DFT results

- reaction Rh(acac)3* → Rh(acac)2* + acac* on Si-terminated MnP-type RhSi(011) (axes b < a < c), acac: acetylacetonate: harmonic transition-state theory on RPBE//rev-vdW-DF2 (remark: the path may rise further; only an estimate, as no saddle converged; the reactant is unbound in this method, so this means little) base-10 logarithm of the forward reaction rate constant in s⁻¹ at 200 °C 11.6, base-10 logarithm of the forward reaction rate constant in s⁻¹ at 300 °C 12.0, base-10 logarithm of the forward reaction rate constant in s⁻¹ at 400 °C 12.4
- gaseous SOF, name: fluorooxosulfur: ωB97X-D3(BJ) Hirshfeld charge of the sulfur atom 0.36 e, Hirshfeld charge of the oxygen atom -0.24 e, Hirshfeld charge of the fluorine atom -0.12 e, Hirshfeld atomic spin population of sulfur 0.59, Hirshfeld atomic spin population of oxygen 0.35, Hirshfeld atomic spin population of fluorine 0.07
- gaseous Ru(CO)3(PMe3), name: tricarbonyl(trimethylphosphine)ruthenium: ωB97M-V//ωB97X-D3(BJ) ruthenium 4d content of the orbital containing the added electron in the relaxed negative ion 31 %, carbon 2p content of the orbital containing the added electron in the relaxed negative ion 28 %, oxygen 2p content of the orbital containing the added electron in the relaxed negative ion 12 %, ruthenium 5s content of the orbital containing the added electron in the relaxed negative ion 8 %, phosphorus 3p content of the orbital containing the added electron in the relaxed negative ion 8 %, phosphorus 3s content of the orbital containing the added electron in the relaxed negative ion 4 %
- (111)-oriented silicon passivated with one hydrogen atom on each topmost atom, ordered monolayer of the alkyne C8H6 (Si-H* + R-C≡CH → Si-CH=CHR*, R = phenyl), 3.13 molecules per nm², 2 per cell: optB88-vdW on rev-vdW-DF2 geometries (remark: not checked against measurements) reaction energy per molecule relative to the uncoated surface and gas-phase molecules (negative = favorable) -2.45 eV